crystal, symmetry, theory, result
C14H9ClN4O5S, #2, r2SCAN+rVV10, shortest C–S distance 1.67 Å; shortest C–Cl distance 1.72 Å
RaInIO6, P312, r2SCAN meta-GGA, shortest I–O distance 1.89 Å; shortest In–O distance 2.17 Å; shortest Ra–O distance 2.78 Å
Mg2Ag4Ga, #1, r2SCAN meta-GGA, shortest Ag–Ga distance 2.64 Å; smallest silver–silver separation d_min 2.71 Å; shortest Mg–Ag distance 2.78 Å
La2TcO6, #14, r2SCAN meta-GGA, shortest Tc–O distance 1.86 Å; shortest La–O distance 2.38 Å